Computed values

Ni5Al3 (Cmmm); r2SCAN; optical absorption per unit volume of a small spherical particle in water between 400 and 700 nm 22 μm²/μm³; optical absorption per unit volume of a small spherical particle in water between 700 and 1350 nm 4.3 μm²/μm³